Calculated properties

r²SCAN+rVV10 predicts that HfTe8 in P-31m has a calculated density of 6.61 g/cm³, an E_hull (compound itself excluded from the hull) of 77 meV per atom and a cohesive energy per atom of 3.23 eV per atom.

r²SCAN+U+rVV10 gives V2W2O11 in P-1 (treated as non-magnetic) a calculated density of 5.61 g/cm³.

DFT-r2SCAN predicts that ScTi8N11 in P-1 has a calculated density of 4.59 g/cm³, an E_hull (compound itself excluded from the hull) of 78 meV per atom, a cohesive energy per atom of 6.43 eV per atom and a density of states at the Fermi energy of 0.23 per eV per atom.

r²SCAN+rVV10 predicts that ScTe2 in P-3m1 has a calculated density of 5.50 g/cm³, a cohesive energy per atom of 4.12 eV per atom and a density of states at the Fermi energy of 0.599 per eV per atom.

DFT-r2SCAN gives Sr5Rh6Ga6 in Im-3m a calculated density of 6.74 g/cm³, a cohesive energy per atom of 3.96 eV per atom and a density of states at the Fermi energy of 0.678 per eV per atom.

DFT-HSE06 predicts that Mg2NiHg in Fm-3m has a calculated density of 7.54 g/cm³ and an E_hull (compound itself excluded from the hull) of 87 meV per atom.

DFT-r2SCAN gives Sr2RhH6 in Fm-3m a calculated density of 4.31 g/cm³, an E_hull (compound itself excluded from the hull) of -12 meV per atom, a cohesive energy per atom of 3.21 eV per atom and a density of states at the Fermi energy of 0.15 per eV per atom.

DFT-r2SCAN gives MgGaAlO4 in P4_122 a calculated density of 4.55 g/cm³, an E_hull (compound itself excluded from the hull) of -16 meV per atom and a cohesive energy per atom of 5.63 eV per atom.

r²SCAN+rVV10 gives Rh3Pb3Bi4 in I4/mcm a calculated density of 12.52 g/cm³, an E_hull (compound itself excluded from the hull) of 76 meV per atom, a cohesive energy per atom of 3.80 eV per atom and a density of states at the Fermi energy of 0.48 per eV per atom.

DFT-r2SCAN gives Nd8V7SiO32 in I222 a calculated density of 4.91 g/cm³ and an E_hull (compound itself excluded from the hull) of 28 meV per atom.

DFT-r2SCAN gives Pd15ZnBi4 in P4/mmm a calculated density of 12.42 g/cm³, an E_hull (compound itself excluded from the hull) of 10 meV per atom, a cohesive energy per atom of 3.86 eV per atom and a density of states at the Fermi energy of 0.44 per eV per atom.

Measurements on ZrNiSn (MgAgAs type, F-43m) find a density of 7.81 g/cm³ (X-ray density, X-ray powder diffraction). DFT-r2SCAN gives ZrNiSn in Pnma a calculated density of 8.29 g/cm³, an E_hull (compound itself excluded from the hull) of 201 meV per atom, a cohesive energy per atom of 5.09 eV per atom and a density of states at the Fermi energy of 0.44 per eV per atom.

r²SCAN+U gives KLaBiSb3O11 in P23 a calculated density of 6.84 g/cm³ and an E_hull (compound itself excluded from the hull) of 41 meV per atom.

DFT-r2SCAN predicts that Mn5Ge in Cmmm has a calculated density of 6.90 g/cm³, an E_hull (compound itself excluded from the hull) of 23 meV per atom, a cohesive energy per atom of 3.42 eV per atom and a density of states at the Fermi energy of 0.66 per eV per atom.

DFT-r2SCAN predicts that Ti2In2N in P-3m1 has a calculated density of 6.96 g/cm³, a cohesive energy per atom of 4.63 eV per atom and a density of states at the Fermi energy of 0.896 per eV per atom.

DFT-r2SCAN predicts that Pt4Cu3 in P6_3/mmc has a calculated density of 16.57 g/cm³, an E_hull (compound itself excluded from the hull) of 26 meV per atom, a cohesive energy per atom of 5.06 eV per atom and a density of states at the Fermi energy of 0.67 per eV per atom.

DFT-r2SCAN predicts that Y3Pt4Al7 in C2/m has a calculated density of 8.06 g/cm³, an E_hull (compound itself excluded from the hull) of 23 meV per atom, a cohesive energy per atom of 5.39 eV per atom and a density of states at the Fermi energy of 0.44 per eV per atom.

r²SCAN+U predicts that SrCa3Mn8O16 in Pm has a calculated density of 4.79 g/cm³ and an E_hull (compound itself excluded from the hull) of 6 meV per atom.

DFT-r2SCAN predicts that Be4PaN4 in I4/m has a calculated density of 7.01 g/cm³, an E_hull (compound itself excluded from the hull) of 138 meV per atom and a cohesive energy per atom of 5.78 eV per atom.

DFT-r2SCAN gives Mg3PtSi4P8 in P-4 a calculated density of 3.24 g/cm³ and a cohesive energy per atom of 3.98 eV per atom.

DFT-r2SCAN predicts that HfNb3O6 in R-3 has a calculated density of 6.58 g/cm³, an E_hull (compound itself excluded from the hull) of -16 meV per atom and a cohesive energy per atom of 7.16 eV per atom.

DFT-r2SCAN gives Bi4GeS8 in F-43m a calculated density of 5.33 g/cm³, an E_hull (compound itself excluded from the hull) of 36 meV per atom and a cohesive energy per atom of 3.20 eV per atom.

r²SCAN+rVV10 gives BaRuGeO in P4/nmm a calculated density of 7.15 g/cm³, an E_hull (compound itself excluded from the hull) of 73 meV per atom, a cohesive energy per atom of 5.44 eV per atom and a density of states at the Fermi energy of 0.21 per eV per atom.

DFT-r2SCAN predicts that Hf2Ru5OsAl4 in P-3m1 has a calculated density of 11.00 g/cm³, an E_hull (compound itself excluded from the hull) of 34 meV per atom, a cohesive energy per atom of 6.28 eV per atom and a density of states at the Fermi energy of 0.65 per eV per atom.

DFT-r2SCAN predicts that Ba3PtZrS6 in C2/c has a calculated density of 5.10 g/cm³, an E_hull (compound itself excluded from the hull) of 43 meV per atom and a cohesive energy per atom of 5.12 eV per atom.

DFT-r2SCAN predicts that Lu2BeO4 in Pnma has a calculated density of 8.14 g/cm³, an E_hull (compound itself excluded from the hull) of 42 meV per atom and a cohesive energy per atom of 6.97 eV per atom.

DFT-HSE06 gives Si39C41 in Pm a calculated density of 3.24 g/cm³ and an E_hull (compound itself excluded from the hull) of 40 meV per atom.

r²SCAN+rVV10 predicts that AgBOS in P2_1 has a calculated density of 4.42 g/cm³, an E_hull (compound itself excluded from the hull) of 105 meV per atom and a cohesive energy per atom of 4.95 eV per atom.

DFT-r2SCAN predicts that Ta6WN7 in P-6 has a calculated density of 15.20 g/cm³, an E_hull (compound itself excluded from the hull) of 58 meV per atom, a cohesive energy per atom of 7.55 eV per atom and a density of states at the Fermi energy of 0.12 per eV per atom.

DFT-r2SCAN predicts that BiZr7W16O64 in P1 has a calculated density of 5.12 g/cm³, an E_hull (compound itself excluded from the hull) of 59 meV per atom and a cohesive energy per atom of 6.55 eV per atom.

DFT-r2SCAN predicts that Li2Ca2SiTe in Pmc2_1 has a calculated density of 2.98 g/cm³, an E_hull (compound itself excluded from the hull) of 14 meV per atom and a cohesive energy per atom of 3.26 eV per atom.

DFT-PBEsol predicts that Sr4Ag3As4 in P63/mmc has a calculated density of 5.75 g/cm³, an E_hull (compound itself excluded from the hull) of 38 meV per atom and a density of states at the Fermi energy of 0.34 per eV per atom.